Simulation summary

Within r²SCAN, klebelsbergite (Sb4O10SH2) is found to have a hole effective mass along b of 1.5 mₑ, a hole effective mass along [100] of 1.7 mₑ and a hole effective mass along the c axis of 46 mₑ.